Simulation summary

WC predicts that AlYN2 (space group C2/m) has a me* of 0.32 mₑ.
DFT (PBEsol) gives ZrGeO4 (space group I-4m2) (at 6 GPa) a me* of 0.60 mₑ.
rev-vdW-DF2 gives Ag2H6SeSO10 (space group P1) (in the Na2H6SeSO10 lattice) a me* of 0.59 mₑ.
mBJ predicts that WSnNa2O6 (space group R-3) has a me* of 0.57 mₑ.